Computed values

an isolated slab with 6 metal-atom layers built from bulk ferroelectric Pca21 HfO2 in the (001) orientation (polar axis c, 1×2 cell, with 3 × (OH⁻ added on the positive face and H⁺ added on the negative face) per 52 Å² cell) was studied in LDA on r²SCAN+rVV10 geometries (remark: not checked against measurements), where its ΔE_bulk of the parent phase relative to the m-phase (P21/c) equals 48.6 meV per cation.
a free-standing (101) film of 5 cation layers cut from polar orthorhombic (Pca21) ZrO2 (polar axis c, bare, faces named by its polarization as cut) was studied in LDA on r²SCAN+rVV10 geometries (remark: not checked against measurements), where its ΔE_bulk of the parent phase relative to the m-phase (P21/c) equals 40.1 meV per cation.